DFT results

Compound & Symmetry & Method & Remark & Enthalpy of formation [eV per atom] & observed \\
\hline
hexagonal Na$_{6}$CTe & P-6m2 & GGA-PBEsol & - & 0.21 & - \\
orthorhombic MgSiP$_{2}$ & Pna2$_{1}$ & vdW-DF-cx & - & -0.41 & - \\
tetragonal LiSbS$_{2}$ & P4/mmm & GGA-PBEsol & - & -0.70 & - \\
SnCuO2 & Cm & r2SCAN+rVV10 & doubtful: it includes the strain energy of another functional's geometry & -0.88 & - \\
WCrSe6 & P4/mmm & SCAN & doubtful: it includes the strain energy of another functional's geometry & 0.25 & - \\
trigonal AuBO$_{2}$ & P3m1 & r²SCAN & - & -0.93 & - \\
monoclinic ordered Hf$_{0.5}$Zr$_{0.5}$O$_{2}$ & P2$_{1}$/c & GGA-PBE & doubtful: it includes the strain energy of another functional's geometry & -3.49 & - \\
tetragonal Ni$_{2}$NCl & P-4m2 & PET-OMat-S (machine-learned potential) & - & 0.04 & - \\
Au4InSn & C2 & GGA-PBE & doubtful: it includes the strain energy of another functional's geometry & -0.08 & - \\
hexagonal InPGe & P6$_{3}$/mmc & GGA-PBEsol & - & 0.29 & - \\
tetragonal ordered PbS$_{0.5}$Te$_{0.5}$ & P4/mmm & SevenNet-l3i5 (machine-learned potential) & - & -0.40 & - \\
rhombohedral Ag$_{3}$Au$_{3}$Sn$_{2}$ & R-3m & r²SCAN & doubtful: it includes the strain energy of another functional's geometry & 0.01 & - \\
tetragonal V$_{2}$MnFe & P4/mmm & PET-OMat-S (machine-learned potential) & - & -0.22 & - \\
hexagonal NbW$_{3}$Se$_{8}$ & P-6m2 & r2SCAN+rVV10 & - & -0.70 & - \\
orthorhombic EuRe$_{2}$BSi & Cmcm & PBE+U & - & -0.19 & - \\
HfSi5N8 & Pm & DFT-LDA & - & -1.41 & - \\
orthorhombic Hf$_{2}$TiS$_{6}$ & Immm & GGA-PBE & - & -1.09 & - \\
trigonal PbSi$_{4}$C$_{3}$Ge$_{2}$ & P3m1 & r²SCAN & doubtful: it includes the strain energy of another functional's geometry & 0.14 & - \\
hexagonal SrO & P6$_{3}$/mmc & optB88-vdW & - & -3.16 & SrO (Fm-3m): formation enthalpy = -592 kJ/mol (298 K) \\
trigonal ordered Sc$_{0.5}$In$_{0.5}$N & P3m1 & PET-MAD-S 1.6 (machine-learned potential) & - & -1.02 & - \\
tetragonal CaZnZr$_{2}$O$_{6}$ & P4/mmm & MACE-MPA-0 (machine-learned potential) & - & -2.60 & - \\
trigonal GeBi$_{3}$SbSe$_{7}$ & P3m1 & GGA-PBEsol & doubtful: it includes the strain energy of another functional's geometry & -0.32 & - \\
Ti2Pd3AlCl2 & I-4m2 & PBE+D3(BJ) & - & -0.70 & - \\
cubic Ge$_{2}$ZrSnO$_{6}$ & Fm-3m & MACE-MPA-0 (machine-learned potential) & - & -1.65 & - \\
orthorhombic BaZrSi$_{2}$ & Amm2 & r²SCAN & doubtful: it includes the strain energy of another functional's geometry & -0.43 & - \\
hexagonal SiC & P6$_{3}$/mmc & r²SCAN & - & 0.50 & SiC (cubic, beta, F-43m): formation enthalpy = -65.3 kJ/mol (298.15 K) \\
rhombohedral BaEu$_{2}$Au$_{2}$ & R-3 & PBE+U & - & -0.64 & - \\
rhombohedral HgB$_{2}$ZrO$_{6}$ & R-3 & GGA-PBE & - & -2.29 & - \\
monoclinic Co$_{2}$NiCu & Cm & DFT-LDA & - & 0.11 & - \\
monoclinic Zr$_{2}$TiN$_{3}$ & P2$_{1}$/m & SevenNet-0 (machine-learned potential) & - & -1.70 & - \\
monoclinic InSc$_{3}$O$_{6}$ & Cm & RPBE & doubtful: it includes the strain energy of another functional's geometry & -2.84 & - \\
cubic Ba$_{2}$PbSnO$_{6}$ & Fm-3m & GGA-PBEsol & - & -2.06 & - \\